hybrid DFT (HSE06) gives the tetragonal FePt2Ni(1 0 0) surface in I-4m2, No. 119 (5.6 Å thick layer) (remark: doubtful) a spin polarization P close to the Fermi level of -7.41 %.
DFT (r2SCAN) gives a 2D sheet of VSe5 a spin polarization P close to the Fermi level of 39.76 % and a maximum local spin moment of 1.304 Bohr magnetons.
DFT-PBEsol gives Cu substituting for Co in MgTl2CoF6 in Fm-3m (1 in 4) (remark: doubtful: the cells may be in different spin or electronic states, so their differences needn't come from the stated change) a spin polarization P close to the Fermi level of -63.69 % and a net spin magnetization integrated over the cell of 8.867 Bohr magnetons.
LAK predicts that Mn4RhAu3Sb4 in P-43m (remark: doubtful) has a spin polarization P close to the Fermi level of 58.77 %.
HSE06+D3(BJ) predicts that monoclinic HfVSe4 in P21/m, No. 11 (remark: doubtful: the cells may be in different spin or electronic states, so their differences needn't come from the stated change) has a spin polarization P close to the Fermi level of 47.32 % and a maximum local spin moment of 1.587 Bohr magnetons.
HSEsol gives the tetragonal Fe3PtNi2(1 1 0) surface in P4/mmm, No. 123 (7.3 Å thick layer) (remark: doubtful) a spin polarization P close to the Fermi level of -16.38 %.
DFT (r2SCAN) gives HfTiMo2W2O18 in I4mm a spin polarization P close to the Fermi level of -77.64 %.
r2SCAN-L predicts that a neutral In-on-Co antisite in InCoF6 in R-3 (32-atom cell) has a spin polarization P close to the Fermi level of -92.25 %, a net spin magnetization integrated over the cell of 12 Bohr magnetons and a maximum local spin moment of 3.142 Bohr magnetons.
DFT (r2SCAN) gives the orthorhombic Mg5MnPt6(0 0 1) surface in Immm, No. 71 (6.2 Å thick layer) a spin polarization P close to the Fermi level of 7.07 % and a maximum local spin moment of 4.072 Bohr magnetons.
hybrid DFT (HSE06) predicts that the (0001) surface of Co4Ni3 in P63/m (9.9 Å film) (remark: doubtful) has a spin polarization P close to the Fermi level of 48.58 %.
hybrid DFT (HSE06) predicts that the (110) surface of Y2CoAg in P4/mmm (7.1 Å film) has a spin polarization P close to the Fermi level of 2.22 % and a maximum local spin moment of 1.769 Bohr magnetons.
DFT (r2SCAN) predicts that the (110) surface of Co2Ni2GeSi3 in Fmm2 (4.4 Å film) (remark: doubtful) has a spin polarization P close to the Fermi level of -34.50 %.
r2SCAN+rVV10 gives the point defect Mn_{V} (site 1 of 3) in orthorhombic V3RuRh4 in Amm2, No. 38 (sublattice concentration 1/12) a spin polarization P close to the Fermi level of 5.23 % and a maximum local spin moment of 3.628 Bohr magnetons.
DFT-PBEsol predicts that the tetragonal FeCu8(1 0 0) surface in I4/mmm, No. 139 (7.6 Å thick layer) (remark: not the ground state; doubtful) has a spin polarization P close to the Fermi level of -41.16 %.
hybrid DFT (HSE06) gives SnZnCrSe4 in Imma (remark: doubtful: the cells may be in different spin or electronic states, so their differences needn't come from the stated change) a spin polarization P close to the Fermi level of 21.11 % and a maximum local spin moment of 3.422 Bohr magnetons.
r2SCAN+rVV10 gives the neutral point defect N_{Cr} (8-fold site) in tetragonal Cr8N in P42/mnm, No. 136 (36 atoms per supercell) (remark: doubtful) a spin polarization P close to the Fermi level of -1.76 %, a net spin magnetization integrated over the cell of 3.407 Bohr magnetons and a maximum local spin moment of 2.106 Bohr magnetons.
DFT (LDA) gives AuCu3-type USn3 (remark: not the ground state; doubtful) a spin polarization P close to the Fermi level of 31.51 % and a maximum local spin moment of 0.616 Bohr magnetons.
DFT (r2SCAN) predicts that the point defect Mn_{Ti} in A15 Ti3Au (sublattice concentration 1/24) has a spin polarization P close to the Fermi level of -0.85 %, a net spin magnetization integrated over the cell of 1.001 Bohr magnetons and a maximum local spin moment of 3.400 Bohr magnetons.
DFT-PBEsol gives the point defect Lu_{Er} in hexagonal ErCuSi in P63/mmc, No. 194 (sublattice concentration 1/8) a spin polarization P close to the Fermi level of -75.82 %, a net spin magnetization integrated over the cell of 19.18 Bohr magnetons and a maximum local spin moment of 2.639 Bohr magnetons.
hybrid DFT (HSE06) predicts that the point defect In_{Mg} in spinel Mg2VO4 (sublattice concentration 1/8) has a spin polarization P close to the Fermi level of 100 % and a net spin magnetization integrated over the cell of 5 Bohr magnetons.
DFT (r2SCAN) predicts that the neutral point defect V_{Ni} in tetragonal NiCu3 in P4/mmm, No. 123 (32 atoms per supercell) has a spin polarization P close to the Fermi level of -20.75 %, a net spin magnetization integrated over the cell of 1.583 Bohr magnetons and a maximum local spin moment of 0.522 Bohr magnetons.
DFT (r2SCAN) gives Ni substituting for Pd in LaPd2F8 in C2/m (1 in 6) (remark: doubtful) a spin polarization P close to the Fermi level of -42.79 % and a net spin magnetization integrated over the cell of 1 Bohr magnetons.
r2SCAN+rVV10 predicts that the (110) surface of Ni5Cu in P4/mmm (3.5 Å film) (remark: doubtful) has a spin polarization P close to the Fermi level of -68.27 %.
vdW-DF2 predicts that the rhombohedral Pd5Ni(10-10) surface in R32, No. 155 (6.7 Å thick layer) (remark: doubtful) has a spin polarization P close to the Fermi level of -51.84 %.
r2SCAN+rVV10 gives the neutral point defect Mn_{Si} in tetragonal MnFeSi2 in P4/mmm, No. 123 (32 atoms per supercell) a spin polarization P close to the Fermi level of -29.57 %, a net spin magnetization integrated over the cell of 7.912 Bohr magnetons and a maximum local spin moment of 2.636 Bohr magnetons.
DFT (r2SCAN) predicts that the neutral point defect P_{i} in monoclinic RhPO5 in C2/c, No. 15 (28 atoms per supercell) has a spin polarization P close to the Fermi level of -9.69 %, a net spin magnetization integrated over the cell of 1 Bohr magnetons and a maximum local spin moment of 0.505 Bohr magnetons.
DFT (r2SCAN) predicts that the point defect Y_{Sc} in monoclinic ScCu2O4 in C2/c, No. 15 (sublattice concentration 1/4) has a spin polarization P close to the Fermi level of 48.49 %, a net spin magnetization integrated over the cell of 3.999 Bohr magnetons and a maximum local spin moment of 0.573 Bohr magnetons.
DFT-PBEsol predicts that the tetragonal FeNiZn2(1 1 0) surface in P4/mmm, No. 123 (3.7 Å thick layer) (remark: doubtful) has a spin polarization P close to the Fermi level of -26.76 %.
HSE03 gives Ni3Sn-type Ni3In (remark: doubtful: the average over energy may be far from the value at the Fermi level itself, and can even change the other way) a spin polarization P close to the Fermi level of -36.73 %.
rVV10 predicts that a neutral U-on-Pd antisite defect in Pd1 Sb2 U1 in P4/nmm, #129 (32-atom cell) has a spin polarization P close to the Fermi level of 0.58 %, a net spin magnetization integrated over the cell of 4.311 Bohr magnetons and a maximum local spin moment of 2.243 Bohr magnetons.
DFT-PBEsol predicts that a (001) thin film of Sr3Rh4Zn2 (approximately 8 Å thick, indexed in the ordered unit cell, with Ir on the outermost Rh sites) has a spin polarization P close to the Fermi level of -11.72 % and a maximum local spin moment of 0.249 Bohr magnetons.
HISS predicts that a (0 0 1)-oriented surface of cubic terbium dodecaboride (TbB12) in Fm-3m, No. 225 (7.4 Å thick layer) (remark: doubtful: differences from other cells or methods may come from unequal k-meshes, smearings or other settings) has a spin polarization P close to the Fermi level of 32.94 %.